ordered Cd0.8Zn0.2Se0.4Te0.6 [No. 160], (11-20) face, 8.8 Å thick film
functional: AM05
remark: doubtful: it includes the strain energy of another functional's geometry
surface energy: 0.24 J/m²

ordered Sn0.5Ge3.5C [No. 119], (100) face, 5.6 Å thick film
functional: DFT-r2SCAN
remark: doubtful: the cells may differ in a second way, such as a distortion that only some of them made, so their differences needn't come from the stated change
surface energy: 0.87 J/m²